Computed values

Al1 As1 B3 N3 (space group #6), N-site C (site 3 of 3), on 1 of 12 sublattice sites; r2SCAN meta-GGA; density of states within about 0.4 eV of the Fermi level: 0.092 states/eV per atom
Au1 Ca1 Si3 Sr1 (space group #69), neutral Sr-on-Ca antisite defect, 24 atoms per supercell; rev-vdW-DF2; density of states within about 0.4 eV of the Fermi level: 0.214 states/eV per atom
D024 TiPd$_3$ (space group #194), Ti-site Pb (site 2 of 2), on 1 of 12 sublattice sites; HSE06 hybrid DFT; density of states within about 0.4 eV of the Fermi level: 0.238 states/eV per atom
N4 Ti1 W3 (space group #44), neutral N interstitial, 32 atoms per supercell; optB88-vdW; density of states within about 0.4 eV of the Fermi level: 0.350 states/eV per atom